We ran PBEsol on orthorhombic K2Au3 [Immm] and found that its magnetic moment is 0.00 μ_B/atom.
When cubic Sr2ZnSbO6 [Fm-3m] is calculated with r2SCAN, the √⟨v_F²⟩ is 2.57 10⁵ m/s, the plasma frequency for light polarized along a is 2.46 eV, the ħω_p,b is 2.46 eV and the ωp,c is 2.46 eV.
When orthorhombic ZnGeO3 [Pca2_1] is calculated with r2SCAN, the formation energy from the elements is -1.68 eV/atom.
We ran r2SCAN+rVV10 on Sb2TeSe2 [R3m] and found that its formation energy from the elements is -0.23 eV/atom.
We ran LDA on CoNi2Sb3 [R-3c] and found that its formation energy from the elements is -0.30 eV/atom.
When tetragonal Cu2HgO2 [P4_12_12] is calculated with HSE06, the mean atomic volume is 14.7 Å³ per atom.
When tetragonal Cu4MgNb2Te8 [P-4m2] is calculated with r2SCAN's bands fitted to HSE06's (with spin-orbit coupling), the SOC-included HSE06 gap of the input bands is 1.22 eV.
We ran LDA on hexagonal ordered U2W0.5Mo0.5 [P6/mmm] and found that its mass per unit volume is 19.58 g/cm³, its energy relative to the most stable decomposition products is 58 meV atom⁻¹ and its density of states at the Fermi energy is 1.38 per eV per atom.